* La₃AlTe₆ [No. 36]: DFT (r2SCAN) bulk elastic modulus 38 GPa
* Ag₂AuSn₅P₆ [No. 8]: Boltzmann equation in r2SCAN relative coherence contribution to the lattice thermal conductivity at 300 K (BTE, r2SCAN) 43.81 %, ratio of largest to smallest principal lattice thermal conductivity at 300 K from the phonon Boltzmann equation at the r²SCAN level 1.22, smallest eigenvalue of the κL tensor at 300 K (r2SCAN-BTE) 0.49 W/m-K, mean ratio of phonon line width to phonon frequency at 300 K (DFT-BTE, r2SCAN) 6.08 %, mean κ_lat at T = 300 K obtained by solving the phonon Boltzmann equation with r2SCAN force constants 0.54 W/m-K
* Cs4SiTe4 [P-43n]: r2SCAN+rVV10 bulk elastic modulus 15 GPa
* Ca₅Sm₂Rh [No. 166]: DFT (r2SCAN) formation energy from the elements -0.20 eV atom⁻¹
* Sc₃Au₃Sb₄ [No. 220], temperature: 300, bands: hse06, carriers: holes, doping: 19: perturbation theory (r2SCAN) electronic relative permittivity εel provided to AMSET 28.0
* Sc₂CuGa₈ [No. 123]: DFT (r2SCAN) V/N 16.7 Å³ per atom
* half-Heusler TiPtGe, temperature: 300: Boltzmann equation in r2SCAN average κL (r2SCAN, 300 K) 27.2 W/m-K, smallest eigenvalue of the κL tensor at 300 K (r2SCAN-BTE) 27.16 W/m-K, ratio of largest to smallest principal lattice thermal conductivity at 300 K from the phonon Boltzmann equation at the r²SCAN level 1.00, mean ratio of phonon line width to phonon frequency at 300 K (DFT-BTE, r2SCAN) 0.39 %, relative coherence contribution to the lattice thermal conductivity at 300 K (BTE, r2SCAN) 0.77 %
* Y₂RhIrTe₂ (100) surface [No. 122]: r2SCAN+rVV10 specific surface energy 1.30 J/m^2